{"formula": "non-crystalline Al25.8Si10.2Y1.9O62", "xc": "hybrid DFT (HSE06)", "remark": "a learned potential made the glass", "calculated E_g (with band tails) [eV]": 5.384}
{"formula": "non-crystalline GeTeS (atomic ratio Ge:Te:S = 40:43:17)", "xc": "r2SCAN+rVV10", "remark": "a learned potential made the glass; its conductivities tend to be high", "minimum thermal conductivity κ_min at 300 K from the Cahill model [W m⁻¹ K⁻¹]": 0.30, "high-temperature amorphous limit of thermal conductivity (Cahill–Pohl) [W m⁻¹ K⁻¹]": 0.30, "longitudinal sound velocity [km/s]": 2.51, "shear sound velocity [km/s]": 1.38}